DFT results

amorphous SiO2 with 4.1 OH per nm², reaction O-H* + O-SiPh(OMe)2* → (O)2SiPh(OMe)* + MeOH (later ligand exchange; following O-H* + SiPh(OMe)3 → O-SiPh(OMe)2* + MeOH; the grafted Si is bonded to one O of the surface), 1.45 nm² cell / r2SCAN+rVV10 (remark: one patch of a glass that a learned potential made) / transition-state interatomic distance of the H–O bond made in the reaction 1.10 Å / transition-state interatomic distance of the Si–O bond made in the reaction 2.20 Å / TS bond length of the O–H bond that is cleaved 1.33 Å / TS bond length of the Si–O bond that is cleaved 1.81 Å / lower limit of the transition-state imaginary frequency 515 cm^-1